Calculated properties

Pt_2 cluster on monolayer MoS2 (lowest-energy 2D structure, lying flat) was studied in r2SCAN+rVV10, where its minimum Pt-Pt interatomic distance in the cluster equals 2.84 Å, its d_min(S_surf) equals 2.22 Å, its net Bader charge of the cluster equals 0.11 e, its μ_spin(cluster), Hirshfeld equals 0.0 μB and its E_adh, frozen free-cluster reference (positive = bound) equals 4.30 eV.